DFT results

gaseous GeH3(SMe), name: (methanethiolato)germane / ωB97M-V//ωB97X-D3(BJ) / contribution of sulfur 3p atomic orbitals to the molecular orbital that loses an electron on vertical ionization: 87 % / contribution of hydrogen 1s atomic orbitals to the molecular orbital that loses an electron on vertical ionization: 12 % / root-mean-square orbital radius r_rms of the electron removed by vertical ionization: 1.6 Å